r2SCANh gives tetragonal BaTi2Nb2O6 (P4/mmm, tetragonal) a calculated electronic band gap of 0.00 eV.
HSE06 predicts that trigonal In2TeS (P3m1, trigonal) has a calculated electronic band gap of 1.14 eV.
HSE06 predicts that orthorhombic KP (P2_12_12_1, orthorhombic) has a calculated electronic band gap of 1.82 eV.
Measurements on HgS (hexagonal, P3121) find a band gap of 2.0 eV (300 K). HSE06 predicts that NaCl-type HgS has a calculated electronic band gap of 0.00 eV.
HSE06 gives Sc2V3O8 (Cmc21) a calculated electronic band gap of 1.61 eV.
r2SCANh gives Ta3O7F (Cmmm) a calculated electronic band gap of 3.62 eV.
In the lab, Zn2SiO4 (willemite, R-3) shows a band gap of 5.4 eV. DD-r2SCANH with spin-orbit coupling gives Zn2SiO4 phase II a calculated electronic band gap of 6.42 eV.
HSE06 gives Rb2TeO3 (C2/m) a calculated electronic band gap of 4.76 eV.
r2SCANh gives orthorhombic Sc2W3O12 a calculated electronic band gap of 5.55 eV.
HSE06 gives rhombohedral K4ZnF6 (R-3c, rhombohedral) a calculated electronic band gap of 7.30 eV.
HSE06 predicts that triclinic AuSc3O6 (P-1, triclinic) has a calculated electronic band gap of 3.57 eV.
HSE06 gives rhombohedral Cd3InAlO6 (R3m, rhombohedral) a calculated electronic band gap of 1.47 eV.
r2SCAN+rVV10 gives tetragonal Mg2HgCdS4 (I-42m, tetragonal) a calculated electronic band gap of 2.01 eV.
r2SCANh predicts that delafossite LuAgO2 (R-3m, rhombohedral) has a calculated electronic band gap of 3.29 eV.
r²SCAN gives orthorhombic K2NaInSb2 (Cmce, orthorhombic) a calculated electronic band gap of 1.05 eV.
In the lab, LuIr2 (Fd-3m) shows a band gap of 0 eV (C15, a metal, no gap). r²SCAN predicts that cubic LuIr2 (Fd-3m, cubic) has a calculated electronic band gap of 0.00 eV.
HSE06 predicts that murdochite-type Mg6MnO8 has a calculated electronic band gap of 4.46 eV.
HSE06 predicts that monoclinic Sr2GeO4 (P2_1/c, monoclinic) has a calculated electronic band gap of 5.61 eV.
r2SCANh gives orthorhombic SrAl2SiO3N2 (P2_12_12_1, orthorhombic) a calculated electronic band gap of 5.24 eV.
DD-r2SCANH with spin-orbit coupling predicts that cubic Mg3ZnSe4 (P-43m, cubic) has a calculated electronic band gap of 3.92 eV.
r2SCAN+rVV10 gives LiGaSi2O6 clinopyroxene (C2/c, monoclinic) a calculated electronic band gap of 5.41 eV.
HSE06 predicts that Cs2Cu2TiSe4 (P42/mcm) has a calculated electronic band gap of 2.25 eV.
G0W0 with spin-orbit coupling predicts that tetragonal Ga3AlP4 (I-42m, tetragonal) has a calculated electronic band gap of 2.43 eV.
HSE06 predicts that Ta2AsO6F (Imma) has a calculated electronic band gap of 2.99 eV.